DFT results

[LDA] wurtzite AlN with Nd on 25% of the cation sites, stress-free, one quasi-random Al36Nd12N48 cell, uniform polarization reversal through the layered hexagonal structure (remark: not checked against measurements): switching barrier = 266.7 meV per formula unit, energy of the reversed state relative to the start, with the dopants left in place = 15.3 meV per formula unit, spontaneous polarization (half the charge switched along c) = 115.7 μC/cm²
[r2SCAN+rVV10] C₂H₄ on fluorinated wurtzite ZnO(10-10), surface F density 11.9 × 10¹⁴ cm⁻², undissociated, 0.75 molecules/nm² (remark: not checked against measurements; the surface is metastable, as it has a lower form; a bond of the surface opens): adsorption energy (negative if bound) = -0.66 eV
[rev-vdW-DF2 on r2SCAN+rVV10 geometries] a-SiOCN containing 11 at.% H (Si₄₀O₄₀N₁₈C₁₀H₁₄ cell), one NH3 molecule, bottleneck in one amorphous cell, ringed by 10 Si, 3 N and 7 O atoms, centred 2.12 Å from the closest atom of the unperturbed matrix, shortest contact d(H–H) = 1.96 Å (remark: not checked against measurements; the glass is a bond-switching model): barrier to permeation (highest point of the easiest path through the glass, relative to the free gas) = -0.12 eV, barrier to diffusion (highest point of the easiest path through the glass, relative to the lowest site) = 0.52 eV
[CCSD(T)//ωB97X-D3(BJ)] the gas-phase ion-pair formation e⁻ + AlH3(NMe3) → AlH2(NMe3)⁺ + H⁻ + e⁻ (remark: not checked against measurements): thermochemical threshold energy at 0 K = 8.27 eV
[TASK] O vacancy near the amorphous ZrO₂/amorphous Al₂O₃ interface, layer: amorphous ZrO₂, distance from interface 2: 5.6 Å, bonded atoms: 3 Zr (remark: one site in one model; a nearby site is lower; a lower state of another sort isn't counted; the same calculation in HSE06 missed its lab check): transition level above valence band of amorphous ZrO2 (+1/0) = 3.20 eV
[optB88-vdW//rev-vdW-DF2] cyclo[CH2CH2CH2CH2CH2] adsorbed on Al/Ni-terminated NiAl(110) (remark: the same calculation in rev-vdW-DF2 missed its lab check): adsorption energy (negative if bound) = -0.48 eV, formation energy (against CH4(g) and H2(g)) = 3.00 eV
[rev-vdW-DF2] dissociation of Mo(OH)Cl₄* into MoOCl₄* and H* on Si-terminated hexagonal MoSi₂(10-11) (remark: this method puts whole depositions too far uphill; the surface itself rearranges): reaction energy (each species adsorbed separately) = -0.45 eV
[r2SCAN+rVV10] monoclinic As₂Se₃ [P2₁/c], indium replacing arsenic (In(As)), occupying 4e with 3 Se neighbours at an average 2.42 Å: unpaired electrons (charge 0) = 0.0
[transition-state theory on r2SCAN+rVV10] amorphous Si₃₆F₈O₆₈ representing fluorosilicate glass (SiOF) with 7 at.% F, one Ar atom, closest guest–host pair Ar···O at 2.72 Å, in one cell's bottleneck, bounded by a ring of 7 Si plus 7 O and centred 2.01 Å from the nearest atom of the glass without the guest (remark: not checked against measurements; the glass is a bond-switching model; may hold only below about 10^5 Pa; uncertain by an order of magnitude or more; a real film may be far more permeable): log10 of the permeability in mol/(m s Pa) (that cell's, dilute gas, 25 °C) = -28.0
[r2SCAN] C [Fd-3m], iridium on a lattice site (Ir(C)), most favourable atomic arrangement for each defect charge: relaxation volume (charge -1, Fermi level at the valence band top) = 14.6 Å³, relaxation volume (charge -1, Fermi level at the conduction band bottom) = 13.8 Å³, slope of the formation energy with tensile biaxial strain in the (001) plane (charge -1, Fermi level at the valence band top) = -735 meV/%, slope of the formation energy with tensile strain under uniaxial stress along [110] (charge -1, Fermi level at the valence band top, minimum over orientations) = -413 meV/%, slope of the formation energy with tensile strain under uniaxial stress along [110] (charge -1, Fermi level at the valence band top, maximum over orientations) = -313 meV/%
[HSE06 on r2SCAN+rVV10 geometries] polar orthorhombic (Pca21) Hf0.5Zr0.5O2 with Mg on 6.25% of the cation sites and compensating vacancies on 3.12% of the O sites, stress-free, one quasi-random Hf15Zr15Mg2O62 cell, uniform polarization reversal with the polar and spacer layers swapping roles (remark: not checked against measurements): switching barrier = 51.1 meV per formula unit
[LDA] polar orthorhombic Pca2_1 phase of HfO₂ with 12.5% of its cations replaced by Y plane by plane in adjacent planes normal to its a axis and 3.12% of its O sites vacant for charge compensation, no applied stress, Hf₂₈Y₄O₆₂ model cell, single-domain crystal, axis convention: 1 the longest axis, 3 parallel to P on the fluorite-referenced branch (remark: not checked against measurements): elastic constant C44 = 75 GPa, elastic constant C55 = 75 GPa, elastic constant C66 = 104 GPa
[HSE06 on r2SCAN geometries] amorphous In-Zn-O with In:Zn = 1:3, In atom (bonded to 5 O; 2.85 Å from the defect) at interstitial H (charge +1; as a hydroxyl; nearest metals Zn at 2.4 Å, Zn at 2.5 Å, Zn at 2.6 Å, In at 2.7 Å and Zn at 2.8 Å) (remark: such values missed their lab check, which had only other elements; a learned potential made the glass; includes a lasting rearrangement of the glass): quadrupole coupling C_Q of ¹¹⁵In = -256 MHz
[r2SCAN+rVV10] tetragonal (P42/nmc) phase of ZrO₂ doped with Gd on 12.5% of cation sites, with 3.12% of the O sites vacant for charge compensation, film constrained in plane to the (001) net of the polar phase, biaxially strained by -2%, own lowest-energy orientation, alloy modeled by one Zr₂₈Gd₄O₆₂ SQS (remark: not checked against measurements): shortest edge of the pseudocubic cell = 5.008 Å, middle edge of the pseudocubic cell = 5.187 Å, longest edge of the pseudocubic cell = 5.198 Å
[PBEsol] h-BN-like Al₀.₇₅Sc₀.₂₅N with 50% Ga substitution on the cation sublattice, layers constrained to be planar, 0 GPa, Ga₂₄Sc₁₂Al₁₂N₄₈ quasirandom supercell, single configuration (remark: not checked against measurements): energy relative to the wurtzite phase = 208.1 meV per formula unit
[LDA] t-phase (P42/nmc) Hf₀.₅Zr₀.₅O₂ with Sn dopants on 6.25% of cation sites and non-charge-compensating vacancies on 1.56% of O sites, 0 GPa, Hf₁₅Zr₁₅Sn₂O₆₃ quasirandom supercell, single configuration (remark: not checked against measurements): shortest edge of the pseudocubic cell = 5.023 Å, middle edge of the pseudocubic cell = 5.024 Å, longest edge of the pseudocubic cell = 5.124 Å
[r2SCAN+rVV10 on rescaled PBEsol geometries] Cu [Fm-3m], (5 3 -1)-oriented surface, non-reconstructed, misoriented from the (110) plane (remark: not checked against measurements): surface energy = 2.2 J/m2
[transition-state theory on optB88-vdW//r2SCAN+rVV10 (no better than guessing on published processes)] clean NiAl(110) versus amorphous SiO₂ with a surface OH density of 4.1 per nm², initial uptake of bis(cyclopentadienyl)ruthenium with no inhibitor, precursor pressure at the surface 10 Pa (remark: r2SCAN+rVV10 missed its lab check on sticking probabilities; first steps on ideal surfaces, not a film's selectivity; one patch of a glass that a learned potential made; the slab has a lower form; this approach missed its lab check on selectivity; uptake on NiAl(110) may be too high): log10 of the uptake rate on NiAl(110) over that on SiO2 (150 °C) = 7.9, log10 of the uptake rate on NiAl(110) over that on SiO2 (250 °C) = 5.6, log10 of the uptake rate on NiAl(110) over that on SiO2 (350 °C) = 4.1
[r2SCAN-D4//ωB97X-D3(BJ)] gaseous Zr(OEt), name: ethoxozirconium: electronic energy of the quartet relative to the doublet = 0.07 eV
[r2SCAN + Landauer transport] Cu at the (21-31) twin GB in Ru (hcp), solute in place of Ru, solute density per area 1.07 nm⁻² (remark: this method missed its lab check on pure metals' clean boundaries; may not be converged): specific resistance added to the clean boundary's = 0.038 fΩ m², specific resistance = 0.805 fΩ m², mean electron reflection probability = 55.0 %, Landauer conductance per area = 0.6829 ×10¹⁵ S/m²
[rev-vdW-DF2//r2SCAN+rVV10] a-Si₃N₄ surface bearing 4.3 NH₂ groups and 4.3 NH groups per nm², reaction N-H* + Hf(MeCp)2Me2 → N-Hf(MeCp)2Me* + CH4 (Hf(MeCp)2Me2 = dimethylbis(methylcyclopentadienyl)hafnium) at a full inhibitor layer of acetic acid (bound by AcOH + NH2* → C2H3O2* + NH3; 4.3 per nm²), lateral cell area: 1.16 nm² (remark: not checked against measurements; a spectator ligand has slipped on or left its metal; its edge-sharing tetrahedra may be unusually reactive; one patch of a glass that a learned potential made; the slab has a lower form): reaction energy (from the separated reactants to the adsorbed products) = 0.55 eV, reaction energy (from the separated reactants to the separated products) = 0.23 eV
[r2SCAN+rVV10] tetragonal ZrO₂:Ti (P42/nmc, Ti at 6.25% of cations), film constrained in plane to the (001) net of the polar phase, biaxially strained by +1%, own lowest-energy orientation, alloy modeled by one Zr₃₀Ti₂O₆₄ SQS (remark: the tetragonal cell is distorted, and is tetragonal only on average): mean Born effective charge of Ti = 5.17 e, mean Born effective charge of Zr = 5.41 e, mean Born effective charge of O = -2.70 e
[ωB97M-V//ωB97X-D3(BJ)] gaseous SbI2, name: antimony diiodide: Sb 5p share of the orbital emptied by vertical ionization = 72 %, I 5p share of the orbital emptied by vertical ionization = 26 %, root-mean-square radius of the orbital emptied by vertical ionization = 2.1 Å
[r2SCAN with HSE06 band edges] ScAl₇N₈ [Cm], carbon replacing aluminum (C(Al)), ordered alloy, 2a site coordinated by 4 N at an average distance of 1.91 Å, under the growth conditions most favorable for this defect, Δμ_C = 0 eV and Δμ_Al = -2.23 eV relative to the elemental phases (remark: the host itself is unstable; the chemical potentials are unsure; an unsure finite-size correction; not checked against measurements): formation energy with Fermi level at valence band top (charge -3) = 18.62 eV, formation energy with Fermi level at valence band top (charge -4) = 24.13 eV
[rev-vdW-DF2] reaction iPr-dad* → 2 CH3CH(CH3)NCH* on Ni/Si-terminated NiSi(111), iPr-dad: 1,4-diisopropyl-1,4-diazabutadiene (remark: the barrier may be too low, as DFT didn't follow the whole path): C-C distance in the transition state (breaking bond) = 2.20 Å, magnitude of the transition state's imaginary frequency (rigid slab) = 220 cm-1, net Bader charge on the adsorbate in the transition state = -2.27 e, zero-point correction to the forward barrier = -0.06 eV
[HSE06 on r2SCAN+rVV10 geometries] non-polar orthorhombic (Pbcn) HfO2 with Sc on 6.25% of the cation sites, compensating vacancies on 1.56% of the O sites and uncompensated vacancies on 1.56% of the O sites, stress-free, one quasi-random Hf30Sc2O62 cell (remark: not checked against measurements): energy relative to the polar Pca21 phase = 25.7 meV per formula unit
[a collision-limit estimate on r2SCAN-D4//PBE0-D3(BJ)] gas-phase reaction SiMe3(NCO) → SiMe3 + NCO (remark: not checked against measurements): log10 of an upper bound on the high-pressure rate constant in s⁻¹ (200 °C) = -36.7, log10 of an upper bound on the high-pressure rate constant in s⁻¹ (300 °C) = -27.1, log10 of an upper bound on the high-pressure rate constant in s⁻¹ (400 °C) = -20.3
[r2SCAN + spin-orbit coupling + Boltzmann transport with a constant mean free path] La₂Pd₂In [P4/mbm], at the r2SCAN equilibrium geometry (remark: the same calculation in r2SCAN missed its lab check; the mean Hall coefficient's sign depends on the scattering that is assumed): ordinary weak-field Hall coefficient at 295 K (negative if electron-like) (field along a) = 0.931 ×10⁻¹⁰ m³/C, ordinary weak-field Hall coefficient at 295 K (negative if electron-like) (field along c) = 3.05 ×10⁻¹⁰ m³/C, ordinary weak-field Hall coefficient at 295 K (negative if electron-like) (averaged over directions) = 1.64 ×10⁻¹⁰ m³/C
[RPBE//rev-vdW-DF2] atomic Al adsorbed on Al-terminated θ-CuAl2(001) precovered with 8.2 N per nm², simulation cell of 1.46 nm² in the surface plane (remark: the same calculation in rev-vdW-DF2 missed its lab check on clean surfaces; the surface itself rearranges; the layer rearranges into a higher form than its reference, and a lower one may exist; an adsorbed atom has sunk below the surface; the search may have missed a lower arrangement of the layer; may include a further rebuilding of the surface): formation energy (against Al(s)) = 0.09 eV, change in adsorption energy from the clean surface (positive if weaker) = 0.05 eV
[PBEsol on HSE06 geometries] bixbyite In₂O₃ [Ia-3], oxygen–oxygen complex (Oᵢ–Oᵢ), charge +1, spin 1/2, about C1 symmetry, nucleus: In with 6 O at 2.13 to 2.24 Å, 4.89 Å from the atom with the most spin (remark: the isotropic part lacks core polarization): isotropic ¹¹⁵In hyperfine coupling a = -4.96 MHz, axial ¹¹⁵In hyperfine coupling b (A∥ = a + 2b) = 0.80 MHz
[scalar-relativistic CCSD(T)] an isolated pair of neutral Mg and Ta atoms, lowest electronic state found, relative to the separate atoms (remark: not checked against measurements): interaction energy (0.6 Å apart) = 689.3 eV, interaction energy (0.7 Å apart) = 398.7 eV, interaction energy (0.8 Å apart) = 247.1 eV
[DD-r2SCAN] α-quartz SiO₂ [P3₂21], rhenium replacing silicon (Re(Si)), total magnetic moment 1 μB for q = +2 and 2 μB for q = +1 (remark: such barriers missed their lab check, and real ones can be far lower): Marcus capture barrier (hole capture at charge +1) = 0.32 eV